{"compound": "RhVO₄", "space_group": "No. 109", "method": "r2SCAN", "formation energy per atom [eV atom⁻¹]": -1.83}
{"compound": "NaLi₂YP₂", "space_group": "No. 164", "method": "PBEsol", "formation energy per atom [eV atom⁻¹]": -0.94}